Computed values

r²SCAN+rVV10 predicts that a surface Cl atom (bonded to Ge, and to Al of the adsorbate; 0.1 Å above the adsorbate-free surface's top heavy atom) beside reacted AlMe2Cl (split into CH3AlCl2 (with Cl from the slab, on Cl) and CH3 (on Si)) on Si0.5Ge0.5(100)-(2×1) slab whose dimer atoms each carry one Cl (adsorbate coverage of 0.82 per nm²) (remark: one random arrangement of the alloy; other products may be lower) has a Cl–Ge bond length of 2.29 Å and a substrate–adsorbate bond distance d(Cl–Al) of 2.37 Å.

HSE06 gives Os incorporated on the Ga sublattice (Os_{Ga}) in wurtzite GaN (charge +3, spin 1, about C3v symmetry, nucleus: Ga with 4 N at 1.93 to 2.00 Å, 5.18 Å from the atom with the most spin) (remark: the isotropic part lacks core polarization) a smallest-magnitude principal value of the ⁶⁹Ga hyperfine tensor of -1.70 MHz, a gallium-69 hyperfine parameter along the principal axis of second-strongest coupling of -1.70 MHz and a principal value of A(⁶⁹Ga) with the greatest magnitude of -1.80 MHz.

r²SCAN molecular dynamics gives the O primary knock-on atom (PKA) in InGaZnO4 (layered Ga/Zn-ordered phase, axes b < a < c, first shell 2 Ga and 2 Zn, N = 182, 0 K, initial velocity along [0.54 1 0.46], 52° from the nearest neighbour bond, In atom 4.6 Å along the track at 1.1 Å impact parameter, one trajectory, recoil energy 14.3 eV) (remark: may be off, as a trajectory didn't conserve energy well) a PKA displacement at t = 2.57 fs of 0.33 Å, a PKA displacement at t = 4.29 fs of 0.55 Å, a PKA displacement at t = 6.03 fs of 0.76 Å, a PKA displacement at t = 8.78 fs of 1.07 Å, a PKA displacement at t = 12.74 fs of 1.48 Å and a PKA displacement at t = 19.26 fs of 2.08 Å.

TASK gives carbon on the oxygen site with added fluorine near the interface of a-Al2O3 on a-InGaZnO4 (a-InGaZnO4 side of interface 1, d = 2.8 Å) (remark: one site in one model; shallow levels aren't counted; includes a wider rearrangement of the stack) a thermodynamically stable charge state with EF at the valence band maximum of amorphous InGaZnO4 of 5 e.

HISS gives the oxygen vacancy after F addition in the near-interface region of Al2O3 (amorphous) on In2O3(001) (bixbyite) (a-Al2O3 side of interface 2, d = 0.0 Å) (remark: one site in one model; includes a wider rearrangement of the stack; a lower structure may be missing; not checked against measurements) an energy gained by binding a free F atom with the Fermi level at the top of the valence band of bixbyite In2O3 of 2.69 eV and an energy gain on capture of a neutral F atom from vacuum (Fermi level at the gap centre of In2O3 in the bixbyite structure, positive if exothermic) of 4.47 eV.

DD-RSH-CAM predicts that Bi incorporated on the Zn sublattice (Bi_{Zn}) in Zn4SeS3 (space group P-43m) (atomically ordered alloy) has a ZPL (h⁺ capture at q = 0) of 2.62 eV, a relaxation energy E_rel (hole capture, initial charge 0) of 0.67 eV, a mean energy of the phonons coupled to hole capture by a centre of charge 0 of 21 meV, a S (Huang–Rhys, lower bound) for h⁺ capture at q = 0 of 31.7, a classical activation energy for non-radiative capture of a hole by the defect with charge 0 of 1.44 eV and an emission peak energy for radiative hole capture in charge state 0 of 1.96 eV.

r²SCAN+rVV10 gives Mg-doped rutile TiO2 with 1 Mg replacing Ti and 1 O vacancy per 8 formula units (most energetically favorable configuration examined, (101) film epitaxially constrained to the RuO2 lattice, symmetry P1) (remark: not checked against measurements; for one orientation of the dopants; the film keeps a shear from its dopants' order) a strain applied to the film plane via the basal-plane lattice parameter (tension positive) of -2.88 % and an in-plane strain imposed via lattice parameter c (positive = tensile) of 4.16 %.

PBEsol gives wurtzite ZnS doped with 4.17% Cd on the cation sites (relaxed lattice parameters and positions (zero stress), one Zn46Cd2S48 SQS, no configurational averaging) (remark: not checked against measurements) a vL along c at constant D of 5.88 km s⁻¹.

ωB97M-V/C-PCM//B3LYP-D4 gives the aqueous cleavage of the Si-Si bond of SiH(OSiH3)(SiH3)-SiH3 (a cluster model of silicon's native oxide) by water (helped by H3PO4) (microsolvated by 3 extra waters, 1 mol/L etchant, associative route) (remark: this method missed its lab check; the change with temperature is unreliable) a log10 of the reaction rate per bond in 1/s from the Eyring equation at 80 °C with 1 M etchant of -8.7 and a log10 of the reaction rate per bond in 1/s from the Eyring equation at 160 °C with 1 M etchant of -6.8.

r²SCAN-D4//ωB97X-D3(BJ) predicts that the gas-phase protolysis Pt(CH3)3Cp + HBr → Pt(CH3)3Br + CpH (remark: the same calculation in ωB97M-V missed its lab check on activation energies) has an enthalpy of activation at 298 K (singlet pathway, from separated reactants) of 50.0 kJ/mol.

TASK on r²SCAN geometries gives F_O-doped MgZnO2 (Pmc2_1, 1.56% of O sites, 6.6×10^20 cm^-3) (ordered alloy, periodic array of neutral dopants, site beside 2 Mg and 2 Zn, at the undoped r2SCAN lattice, site symmetry m, no spin-orbit coupling) (remark: the same calculation in HSE06 missed its lab check; another form is close in energy, and other methods may prefer it) an EF − EV of 4.362 eV, a blue shift of the absorption edge of 0.589 eV, an optical (conductivity) effective mass of electrons of 0.465 m_0 and an unscreened plasma frequency of 1.40 eV.

RPBE on r²SCAN geometries predicts that an additional antimony atom in the amorphous W36Si14N50 matrix (geometry-optimized from the largest cavities, site average) (remark: not checked against measurements; a learned potential made the glass; the glass settled further at some sites) has a formation energy in the Sb-rich limit (bulk Sb reference) of 1.52 eV.